Simulation summary

When BeZnTe2 (space group P-4m2) is calculated with PET-OMat-S+D3(BJ) (machine-learned potential), the energy of formation is -0.33 eV per atom.

We ran PET-OMAD-S (machine-learned potential) on TiPd2In (space group Fm-3m) and found that its energy of formation is -0.60 eV per atom.